Compound & Space group & Case & Method & Remark & Minimum anti-site pair energy [eV] \\
\hline
LaCuGe₃ & P2/m, #10 & - & r2SCAN meta-GGA & - & 1.11 \\
NaCa₃TaO₆ & R-3c, #167 & elements: metals & r2SCAN meta-GGA & - & 0.85 \\
NbIrSi₂ & Pbam, #55 & elements: metals & r2SCAN meta-GGA & - & 1.94 \\
CsTh2As3 & P-6m2 & - & r2SCAN+rVV10 & another defect is cheaper & 4.23 \\
CaNi5In & R-3m & - & r2SCAN meta-GGA & - & 1.34 \\
Sr2Nd2O5 & Cmcm & elements: metals & r2SCAN meta-GGA & - & 0.18 \\
Fe₂AlB₂ & P4/mbm, #127 & elements: metals & r2SCAN meta-GGA & - & 2.33 \\
Pa₃Co₃Sb₄ & I-43d, #220 & elements: metals & r2SCAN meta-GGA & - & 4.99 \\
cubic Laves phase LuCo₂ & Fd-3m, #227 & elements: metals & r2SCAN meta-GGA & - & 2.35 \\
Ho₂PdSn₆ & Cmmm, #65 & - & r2SCAN meta-GGA & another defect is cheaper & 2.01 \\
tetragonal Fe₂B & - & elements: metals & r2SCAN meta-GGA & - & 3.05 \\
BaCu₂GeSe₂S₂ & P3₁21, #152 & elements: metals & r2SCAN meta-GGA & - & 1.81 \\
TiMnSi₂ & Pbam, #55 & elements: metals & r2SCAN meta-GGA & - & 1.77 \\
Sm2MgGe2 & P4/mbm & elements: metals & r2SCAN meta-GGA & - & 2.24 \\
LiScNiSn & F-43m, #216 & elements: metals & r2SCAN meta-GGA & - & 1.60 \\
Nb₂Ge & Pnma, #62 & elements: metals & r2SCAN meta-GGA & - & 4.21 \\